DFT results

Q: What does r²SCAN give for the (20-1) facet of CrRh2Se4 [C2/m, No. 12] (Se-terminated, with Rh, Se and Cr beneath)?
A: The surface formation energy is 0.40 J/m².

Task: estimate the DD-RSH-CAM result for a Te vacancy defect in KNaTe [Pnma, No. 62] (remark: further charges may be stable).
Answer: (2+/+) defect level above the top of the valence band 1.69 eV, (2+/+) defect level below the bottom of the conduction band 2.11 eV, (+/0) defect level above the top of the valence band 2.60 eV and (+/0) defect level below the bottom of the conduction band 1.19 eV

Q: What does r²SCAN give for the (010) facet of DyAgSe2 [P212121, No. 19] (Se-terminated, with Se and DyAg beneath)?
A: The surface formation energy is 0.55 J/m².

Task: estimate the r2SCAN with HSE06 band edges result for a Mn-on-Cu substitution in chalcopyrite-type CuPN2.
Answer: free-to-bound emission linewidth at room temperature (hole capture in charge state 0) 0.49 eV

Task: estimate the r²SCAN result for the (100) facet of BaZrSi2O7 [P21/c, No. 14] (O-terminated, with O and Si beneath).
Answer: position of filled surface states above the valence band edge 0.83 eV and isotropic part of the surface stress tensor (positive for tension) 1.1 N/m

Q: What does r²SCAN give for a neutral Ba vacancy in Ba4Ir3O10 [Cmce] (site 8f at 0 0.04 0.36, Ba-rich)?
A: The formation energy before relaxation is 7.13 eV and the Δμ_tot is 2 Bohr magnetons.

Task: estimate the r2SCAN with HSE06 band edges result for a Bi vacancy defect in AgBi4F13 [I-4, No. 82] (remark: further charges may be stable).
Answer: unpaired-electron count n_unp at a net charge of -2 1 and unpaired-electron count n_unp at a net charge of -3 0.00

Q: What does HSE06 give for a Hf vacancy defect paired with a W-on-Hf substitution in baddeleyite-type hafnia (remark: W_Hf–v_Hf(+2) can rearrange into a lower defect; the host may rearrange around W_Hf–v_Hf(+2); a lower state of W_Hf–v_Hf(+2) may be missing; W_Hf–v_Hf can rearrange into a lower defect)?
A: The total magnetisation (charge state +2) is 2 Bohr magnetons.